According to r²SCAN+D4, rock-salt potassium bromide (space group Fm-3m) has an average electronic part of the relative permittivity of 2.459, a directionally averaged long-wavelength refractive index of 1.568 and a Δn (n_e − n_o) of 0.000. Experimentally, it has an electronic permittivity of 2.33 (NaCl structure, square of refractive index) and a refractive index of 1.53 (infrared). At the r2SCAN level, Ba2MoWO8 (space group I-4) ((1+1) SL) shows a cell volume per atom of 16.8 Å3/atom. According to PET-OMat-S (machine-learned potential), HfZrCdC (space group C2/m) ((2+2) SL) has a Hill shear modulus of 70.99 GPa, an aggregate Young's modulus Y (VRH) of 175.9 GPa, an isotropic Poisson ratio (VRH) of 0.239, a longitudinal sound speed in the polycrystalline material of 4.704 km/s, an aggregate shear-wave velocity V_S of 2.754 km/s and a Debye temperature Θ_D from the average sound velocity of 350.3 K. According to HSE06, Ca2Rh2SiGeN2 (space group P4mm) ((1+1) SL) has an E_f of -0.97 eV atom⁻¹.